At the r2SCAN+rVV10 level, Ir5/Pt(111) (most stable of the structures adsorbed flat) (remark: includes a change of the slab's own moment) shows a shortest Ir-Ir distance in the cluster of 2.52 Å, a shortest distance to a surface Pt atom of 2.56 Å, a total Bader charge of the cluster of 0.36 e, a net Hirshfeld spin moment of the cluster of 4.2 μ_B and an energy to detach the cluster from the support with its shape held frozen (positive if bound) of 13.73 eV.
At the RPBE level, Ir4/Co(0001) (most stable of the structures adsorbed flat) shows a shortest Ir-Ir distance in the cluster of 2.48 Å, a shortest distance to a surface Co atom of 2.44 Å, a total Bader charge of the cluster of -1.01 e, a net Hirshfeld spin moment of the cluster of 3.4 μ_B and an energy to detach the cluster from the support with its shape held frozen (positive if bound) of 9.54 eV.